DFT results

Formula  Symmetry  Case  Method  Result
monoclinic In3GaAl2P2As4  Pm  -  DFT (PBEsol)  hole mass (harmonic mean over directions) 0.112 m_e; energy of mixing from Ga2AlPAs2 and In2AlPAs2 in the Pm structure 6.277 meV/atom
rhombohedral Li4AgCuBi2  R3m  neutral Ag on the Cu site (Ag_Cu), 32-atom cell, from the pure elements  MACE-MPA-0 (machine-learned potential)  defect formation energy -0.29 eV
trigonal BaNa2S2  P-3m1  (11-20)-oriented surface, 11.4 Å film  DFT (PBE)  ionization energy 4.30 eV
triclinic MnS2 (manganese disulfide)  P-1  2D form, 2 layers  PBE+D3(BJ)  electron affinity 5.11 eV
rhombohedral VMoC2  R-3m  -  PET-OMAD-S (machine-learned potential)  volume 9.5 Å³/atom
trigonal In3NPAs  P3m1  -  r2SCAN meta-GGA  volume 23.0 Å³/atom
tetragonal FePtNi6  P4/mmm  neutral Pt on the Ni site (Pt_Ni) (next to 4 Fe and 8 Ni), 32-atom cell  DFT (PBEsol)  density of states within about 0.4 eV of the Fermi level 1.186 states/eV per atom; spin polarisation near the Fermi level -47.30 %; net spin moment of the cell 26.91 μB; largest spin moment on one atom 2.793 μB
tetragonal NaFeAs (sodium iron arsenide)  P4/nmm  neutral Fe vacancy (V_Fe), 24-atom cell  r²SCAN+rVV10  density of states within about 0.4 eV of the Fermi level 0.435 states/eV per atom; spin polarisation near the Fermi level 5.43 %; net spin moment of the cell 20.07 μB; largest spin moment on one atom 2.821 μB